formula, symmetry, system, functional, remark, result
BiGaZrO5 (bismuth gallium zirconium oxide), C2/c, holes, HSE06+SOC, -, absolute Seebeck coefficient S(T = 600 K) at doping level N = 1e+18 cm⁻³ 612 uV/K; absolute Seebeck coefficient S(T = 600 K) at doping level N = 1e+19 cm⁻³ 415 uV/K; absolute Seebeck coefficient S(T = 600 K) at doping level N = 1e+20 cm⁻³ 229 uV/K; absolute Seebeck coefficient S(T = 600 K) at doping level N = 1e+21 cm⁻³ 110 uV/K
AuAsF6, Ia-3, -, DFT-r2SCAN, has imaginary modes, electronic part of the relative permittivity (ε_el) 2.73; refractive index 1.65; optical anisotropy Δn 0.000; below-bandgap Fresnel reflectance 0.061; electronic polarisability 9.38 Å³ per formula unit; highest polar LO phonon frequency 707 cm-1
Na5Tm4Si4O16F, I-4, -, DFT-r2SCAN, signs depend on the cell's orientation, piezoelectric matrix element d14 (strain-charge form) -1.2 pC/N; piezoelectric matrix element d15 (strain-charge form) -0.1 pC/N; piezoelectric matrix element d31 (strain-charge form) -3.4 pC/N; piezoelectric matrix element d36 (strain-charge form) -2.1 pC/N
MgSnAsP, Cc, -, DFT-r2SCAN, -, "index of refraction (polarization at polar angle 87° from z, azimuth 0° from x) 2.931; refractive index for light polarized along the b axis 2.935; index of refraction (polarization at polar angle 3° from z, azimuth 180° from x) 3.044"
BaSe2S, P-421m, -, HSE06+SOC, -, "thermopower S (undoped, T = 900 K) -609 uV/K"
CsGdP4O12, P21/c, -, DFT-r2SCAN, -, Cs-projected ⟨ω_ph⟩ 65 cm-1; Gd-projected ⟨ω_ph⟩ 135 cm-1; P-projected ⟨ω_ph⟩ 638 cm-1; O-projected ⟨ω_ph⟩ 527 cm-1
Pd4Se (palladium selenide), P-421c, at 300 kelvin, DFT-r2SCAN, "metallic, and in good metals electrons carry most of the heat; the lattice part leaves out scattering by electrons, so may be too high", carrier thermal conductivity at 300 K according to the Wiedemann–Franz law 14 W m-1 K-1; lattice thermal conductivity along the a axis 1.6 W m-1 K-1; lattice thermal conductivity along the b axis 1.6 W m-1 K-1; LTC along the c-axis 1.3 W m-1 K-1
tephroite (manganese orthosilicate), -, -, r2SCAN+U, -, average on-site force constant of Mn 138 N/m; average on-site force constant of Si 709 N/m; average on-site force constant of O 263 N/m
MgZn3W4O16 (magnesium zinc tungsten oxide), P2, -, DFT-r2SCAN, -, longitudinal piezoelectric e constant maximised over direction 0.26 C m⁻²; longitudinal d_max 2.3 pC/N; maximum shear piezoelectric coefficient d 5.5 pC/N; abs(d_h) 0.8 pC/N; maximum longitudinal piezoelectric voltage coefficient 16.7 mV m/N; highest thickness coupling coefficient k_t² 0.2 %
InGeWO6, P42nm, at 600 K, r2SCAN+U, -, lattice thermal conductivity κ_L 7.0 W m-1 K-1; κ_lat without phonon-isotope scattering 7.0 W m-1 K-1; phonon thermal conductivity for a grain size of 100 nm 5.2 W m-1 K-1; phononic thermal diffusivity 2.0 mm²/s; C_V/V 3.43 MJ/(m³ K); specific-heat-weighted anharmonic phonon linewidth in percent of frequency 3.3
Ga2TiO5 (gallium titanium oxide), P21, -, DFT-r2SCAN, -, main Raman peak position 843 cm-1; percentage of the total Raman spectral area in the strongest line 11; absolute Raman scattering efficiency of the strongest line 81 ×10⁻⁹ per cm per sr; total Raman scattering efficiency S 760 ×10⁻⁹ per cm per sr; mean optical dielectric constant 4.32
CsNb(PO4)2, C2/m, electrons as charge carriers, HSE06+SOC, -, absolute Seebeck coefficient S(T = 300 K) at doping level N = 1e+18 cm⁻³ -599 uV/K; absolute Seebeck coefficient S(T = 300 K) at doping level N = 1e+19 cm⁻³ -401 uV/K; absolute Seebeck coefficient S(T = 300 K) at doping level N = 1e+20 cm⁻³ -212 uV/K; absolute Seebeck coefficient S(T = 300 K) at doping level N = 1e+21 cm⁻³ -83 uV/K
CmHCl2, R3m, -, r2SCAN+rVV10, -, "rms displacement of Cm along c at 298 K 0.112 angstrom; √⟨u²⟩ of Cm (⊥ c, T = 298 K) 0.074 angstrom; r.m.s. amplitude of thermal vibration of H along the c-axis at T = 298 K 0.177 angstrom; H RMS displacement ⊥ c at 298 K 0.131 angstrom; r.m.s. amplitude of thermal vibration of Cl along the c-axis at T = 298 K 0.105 angstrom; Cl RMS displacement ⊥ c at 298 K 0.109 angstrom"
bismuth titanate (Bi4Ti3O12), Aea2, holes, r2SCAN+SOC, "The holes are so heavy that they may hop rather than move in bands, which the calculation assumes", absolute Seebeck coefficient S(T = 900 K) at doping level N = 1e+18 cm⁻³ 823 uV/K; absolute Seebeck coefficient S(T = 900 K) at doping level N = 1e+19 cm⁻³ 624 uV/K; absolute Seebeck coefficient S(T = 900 K) at doping level N = 1e+20 cm⁻³ 426 uV/K; absolute Seebeck coefficient S(T = 900 K) at doping level N = 1e+21 cm⁻³ 225 uV/K
RuSi4P4, P1, -, DFT-r2SCAN, -, lattice vibrational free energy at 50 K 61 meV/atom; lattice vibrational free energy at 100 K 60 meV/atom; lattice vibrational free energy at 200 K 53 meV/atom; lattice vibrational free energy at 298 K 38 meV/atom; lattice vibrational free energy at 600 K -46 meV/atom; lattice vibrational free energy at 1000 K -214 meV/atom
Y2ZnSe4 spinel, -, at 300 kelvin, r2SCAN+rVV10, -, lattice thermal conductivity κ_L 4.3 W m-1 K-1; κ_lat without phonon-isotope scattering 4.3 W m-1 K-1; phonon thermal conductivity for a grain size of 100 nm 2.3 W m-1 K-1; phononic thermal diffusivity 2.9 mm²/s; C_V/V 1.50 MJ/(m³ K); specific-heat-weighted anharmonic phonon linewidth in percent of frequency 1.6